Calculated properties

crystal  space group  case  method  remark  top zone-centre optical mode [cm⁻¹]
Bi2O2S  P-3m1  +1% biaxial strain in the (0001) plane  DFT-r2SCAN  without LO-TO splitting  391